We ran LC-ωPBE-D3(BJ)/SMD//B3LYP-D4 on the cleavage of the Ti–O bond by HF in water for the Ti(OH)3-OTi(OH)3 cluster model of TiO2 (6 additional explicit waters, etchant concentration 1 mol/L, via initial coordination of the entering group to the metal) (remark: this method missed its lab check; the change with temperature is unreliable; the metal has fewer neighbors than in many solids, so may react far more easily than its film; the metal may hold too few waters; ωB97M-V's barriers on metals are below measured ones; forms with a further bridge, which can be much lower, were left out) and found that its log10 of the Eyring rate constant per bond (s⁻¹) at 80 °C and 1 M etchant is 8.3. When a free-standing (010) film of 6 cation layers cut from polar orthorhombic (Pca21) HfO2 (polar axis c, 2×1 cell, bare, doped with 2 La for Hf and 1 O vacancy per 53 Å² cell, dopants in the outermost cation layer at the face with the higher vacuum level before doping) is calculated with one-shot HSE06 on r2SCAN+rVV10 orbitals and geometries (remark: not checked against measurements; includes a lasting rearrangement of the host), the La doping energy ΔE with uptake of La2O3 (hexagonal) and release of HfO2 (monoclinic) is -0.681 eV per La. When a ferroelectric Pca2_1 HfO2(001) film sandwiched between Ti-terminated TiC(111) electrodes under short-circuit conditions (monodomain film of 8 cation layers, rocksalt TiC electrodes strained to the film lattice, sharp interfaces, P relative to cubic fluorite) is calculated with spin-polarized r2SCAN+rVV10 on geometries relaxed without spin (remark: the same calculation in HSE06 missed its lab check; the film became distorted at an interface), the electron barrier Φ_e at the interface with negative bound polarization charge is 1.13 eV, the n-type SBH (polarization into the interface) is 0.55 eV, the hole Schottky barrier height with polarization pointing away from the interface is 3.79 eV and the hole barrier Φ_h at the interface with positive bound polarization charge is 4.37 eV. When a knocked-on arsenic atom in aluminium arsenide (#216) (E_PKA = 18.8 eV, one run, T = 0 K, 144 atoms, CN = 4 (Al), initial velocity along [0.32 -0.48 1], 26° off the PKA→bonded neighbor vector, impact parameter b = 1.1 Å to Al 2.2 Å ahead) is calculated with DFT (r2SCAN) (remark: not checked against measurements), the stored energy of the relaxed damage is 5.43 eV. We ran r2SCAN+rVV10 on the reaction Si-N + HCl → Si-Cl + H-N of one molecule with one Si-N bond in a-Hf2Si2O5N2 (one representative 1.72 Å bond, attacked Si coordinated by 2 O and 2 N, leaving N by 3 Si at 109° and 128° to that bond) (remark: this method missed its lab check on reaction energies; a learned potential made the glass; other bonds change too; the search is unsure in glasses with a metal; the attacked bond doesn't fully break) and found that its ΔG of reaction at 25 °C, 1 bar per gas is 1.27 eV, its ΔG of reaction at 400 °C, 1 bar per gas is 1.88 eV and its ΔG of reaction at 900 °C, 1 bar per gas is 2.67 eV. We ran DFT (r2SCAN) on an O atom (bonded to 4 In; 3.98 Å from the defect) at two interstitial H from a split H2 (charge 0; as one H on metal and a hydroxyl; the metals nearest to either H are Zn at 1.8 Å, In at 2.0 Å, Zn at 2.5 Å, In at 2.6 Å and In at 2.6 Å) in amorphous indium-zinc oxide (2:1 In:Zn) (remark: such values missed their lab check; a learned potential made the glass) and found that its ¹⁷O quadrupolar coupling constant C_Q is -2.14 MHz and its asymmetry parameter of the nuclear quadrupole interaction is 0.26. We ran PBEsol + non-self-consistent spin-orbit coupling on rescaled r2SCAN geometries on a freestanding (0001) thin film (t = 1.04 nm) of Pt2Al3 (#164) (atomic layers: 10, termination: Al on Pt (both faces), unrelaxed first interlayer spacing: 0.97 Å, temperature: 300 K, current direction: [1-100]) (remark: not checked against measurements) and found that its ballistic conductance per unit width for a Fermi level shift of -0.2 eV is 6.97 G₀/nm, its ballistic conductance per unit width for a Fermi level shift of -0.1 eV is 6.46 G₀/nm, its ballistic conductance per unit width for a Fermi level shift of +0.1 eV is 5.39 G₀/nm and its ballistic conductance per unit width for a Fermi level shift of +0.2 eV is 5.15 G₀/nm. We ran ωB97M-V with measured sublimation enthalpies and rev-vdW-DF2's formation energy of the solid on the reaction 5 Ti(C6H6)2(g) + 9 SiH2Cl2(g) → Ti5Si3(s) + 10 C6H6(g) + 6 SiHCl3(g) + 6 H2(g) (remark: this method missed its lab check) and found that its ΔH(298 K) of reaction is -11.05 eV. When the reaction ScCl3* + Si* → ScCl2* + SiCl* on Sc/Si-terminated ScSi(010) (axes c < a < b) is calculated with RPBE//rev-vdW-DF2 (remark: this method puts whole depositions too far uphill; a bond is so stretched that an adsorbate may be little more than its pieces), the reaction energy with each species adsorbed separately is 1.83 eV. When La on Al's site in zinc-blende AlP (F-43m) (neutral, 1e20 defects/cm³) is calculated with r2SCAN + T-matrix and Boltzmann transport (remark: this method missed its lab check), the drop in κ_lat at T = 300 K is 64 % and the excess thermal resistivity at 300 K is 17 m K/kW. We ran DFT (r2SCAN) on a regular Si-Si bond with added 2 H near the interface of SiO2 on Si0.75Ge0.25(001) strained to Si (1.6 Å into the Si0.75Ge0.25 from interface 1) (remark: one site in one model; includes a wider rearrangement of the stack; its depth differs with its charge; not checked against measurements) and found that its energy change upon passivation, with atoms supplied by or released as H2 molecules and the Fermi energy at the center of the Si0.75Ge0.25 bandgap (negative when exothermic) is 0.19 eV. We ran DFT (r2SCAN) on cleavage along a (10-10) plane decorated with C interstitials in tantalum(III) nitride (#187) (WC-type structure, 2.95 C per nm² or 1 per 4 primitive cells of the plane, neutral cell, cut between atomic planes 1.70 Å apart, with N outermost on one side and Ta on the other, with C on the relaxed surface after cleaving) (remark: r2SCAN probably overstates the clean faces' magnetism; the clean faces are a reconstruction, which may need heat to form) and found that its work function φ (of the face with C, on the side cut with Ta outermost) is 3.55 eV.